Computed values

Task: estimate the r²SCAN+rVV10 result for La2MgAs2 [P4/mbm].
Answer: As 4p-band center vs. EF (occupied states) -2.67 eV

Q: What does r²SCAN+rVV10 give for In2SnBi [Pmmn]?
A: The Sn 5p-band center vs. EF (occupied states) is -2.75 eV, the number of electrons in occupied 6s states per Bi atom is 1.7, the Bi 6s-band center vs. EF (occupied states) is -10.78 eV, the number of electrons in occupied 6p states per Bi atom is 3.1 and the Bi 6p-band center vs. EF (occupied states) is -2.82 eV.

Q: What does r²SCAN+rVV10 give for BaHfBi2 [R-3m]?
A: The Bi 6p-band center vs. EF (occupied states) is -2.29 eV.

Q: What does r2SCAN give for Sn3As2P [I4/mmm]?
A: The As 4p-band center vs. EF (occupied states) is -3.33 eV, the number of electrons in occupied 3p states per P atom is 3.7 and the P 3p-band center vs. EF (occupied states) is -3.28 eV.